First-principles data

Task: estimate the PET-MAD-S 1.6+D3(BJ) (machine-learned potential) result for BaHgF2Cl2 (#166).
Answer: elastic constant C11 17.76 GPa, elastic constant C12 44.49 GPa, elastic constant C13 15.17 GPa, elastic constant C33 42.95 GPa and elastic constant C44 -1.43 GPa

Q: What does HSE06@PBE give for a sheet of InGaS2 (remark: doubtful)?
A: The ionization energy is 7.00 eV.